First-principles data

* GaAlS2Se (space group Cm), -2.4% strain applied along the [010] axis: evGW@r2SCAN calculated band gap E_g 3.7 eV
* Ti4ZrV3Ge4 (space group I-42m): HSE12s+SOC calculated band gap E_g 0.0 eV
* Zn2SnTe2Se2 (space group P2), under 6 GPa: HISS (remark: doubtful: the k-points may have missed a band edge, or a crossing of bands) calculated band gap E_g 0.8 eV
* Ba4H4IBr3 (space group I4mm): DFT (r2SCAN) calculated band gap E_g 3.5 eV